DFT results

Compound  Symmetry  System  Functional  Result
VPt2O6  C2/m  temperature: 300  DFT-HSE06  four-phonon scattering fraction for heat-carrying phonons at 300 K (BTE, HSE06) 3.7 %; HSE06 BTE mean free path Λ50 at 50% thermal conductivity accumulation at 300 K 145.4 nm
ZnMn2WN4  Pmn21  temperature: 300  DFT-HSE06  four-phonon scattering fraction for heat-carrying phonons at 300 K (BTE, HSE06) 7.7 %; HSE06 BTE mean free path Λ50 at 50% thermal conductivity accumulation at 300 K 142.7 nm
Cd2CuTlSb2Se2S4  I-42m  temperature: 300  DFT-HSE06  four-phonon scattering fraction for heat-carrying phonons at 300 K (BTE, HSE06) 24.5 %; HSE06 BTE mean free path Λ50 at 50% thermal conductivity accumulation at 300 K 1.9 nm
Sr2Th5V8O32  P-4  temperature: 300  DFT-HSE06  four-phonon scattering fraction for heat-carrying phonons at 300 K (BTE, HSE06) 4.0 %; HSE06 BTE mean free path Λ50 at 50% thermal conductivity accumulation at 300 K 32.7 nm
MnMgO3 ilmenite  -  temperature: 300, grain: 20  DFT-HSE06  four-phonon scattering fraction for heat-carrying phonons at 300 K (BTE, HSE06) 4.4 %; HSE06 BTE mean free path Λ50 at 50% thermal conductivity accumulation at 300 K 55.7 nm
CuMg5O6  C2  temperature: 300  DFT-HSE06  four-phonon scattering fraction for heat-carrying phonons at 300 K (BTE, HSE06) 8.1 %; HSE06 BTE mean free path Λ50 at 50% thermal conductivity accumulation at 300 K 12.7 nm; HSE06 isotope effect P = κ_pure/κ_nat − 1 on the lattice thermal conductivity at 300 K 8.4 %
Cr2BeS4  Fd-3m  temperature: 300  DFT-HSE06  four-phonon scattering fraction for heat-carrying phonons at 300 K (BTE, HSE06) 6.2 %; HSE06 BTE mean free path Λ50 at 50% thermal conductivity accumulation at 300 K 229.4 nm
Ni(ClO3)2  P21  temperature: 300  DFT-HSE06  four-phonon scattering fraction for heat-carrying phonons at 300 K (BTE, HSE06) 50.0 %; HSE06 BTE mean free path Λ50 at 50% thermal conductivity accumulation at 300 K 3.7 nm
Mo6ScGd7O30  R-3  temperature: 300  DFT-HSE06  four-phonon scattering fraction for heat-carrying phonons at 300 K (BTE, HSE06) 11.8 %; HSE06 BTE mean free path Λ50 at 50% thermal conductivity accumulation at 300 K 8.3 nm
Ni2SeO3F2  Pnma  temperature: 300  DFT-HSE06  four-phonon scattering fraction for heat-carrying phonons at 300 K (BTE, HSE06) 3.9 %; HSE06 BTE mean free path Λ50 at 50% thermal conductivity accumulation at 300 K 36.9 nm
Ti2O3  Immm  temperature: 300  DFT-HSE06  four-phonon scattering fraction for heat-carrying phonons at 300 K (BTE, HSE06) 8.8 %; HSE06 BTE mean free path Λ50 at 50% thermal conductivity accumulation at 300 K 41.2 nm; HSE06 isotope effect P = κ_pure/κ_nat − 1 on the lattice thermal conductivity at 300 K 1.0 %
CrMoF6  R-3  temperature: 300  DFT-HSE06  four-phonon scattering fraction for heat-carrying phonons at 300 K (BTE, HSE06) 11.5 %; HSE06 BTE mean free path Λ50 at 50% thermal conductivity accumulation at 300 K 20.5 nm